Simulation summary

an isolated Ru adatom on a pseudomorphic Ag monolayer on Mo(110) was studied in RPBE (remark: not checked against measurements; the clean slab's structure differs between functionals; the added element's arrangement is assumed), where its lowest hopping diffusion barrier equals 0.244 eV and its exchange-mechanism migration barrier of the adatom at the surface equals 0.453 eV.

Within r2SCAN+rVV10, a single Mo adatom on the Cu(111) surface alloy with 25 at.% Ru in the outermost layer (remark: not checked against measurements; the adatom is metastable, as it's lower once it enters or rearranges the surface; it may sink or react before it hops; the slab's magnetism may be an artefact; the added element's arrangement is assumed) is found to have a lowest hopping diffusion barrier of 0.868 eV and an exchange-mechanism migration barrier of the adatom at the surface of 1.182 eV.

a Ti monomer on Ru(0001) was studied in PBEsol (remark: the same calculation in r2SCAN+rVV10 missed its lab check on barriers), where its lowest hopping diffusion barrier equals 0.385 eV.

a single Pt adatom on uncoated AlN(10$\bar{1}$0) was studied in HSE06//r2SCAN+rVV10 (remark: the same calculation in r2SCAN+rVV10 missed its lab check on barriers), where its lowest hopping diffusion barrier equals 0.732 eV and its hopping barrier in the direction with the second-lowest diffusion barrier equals 1.748 eV.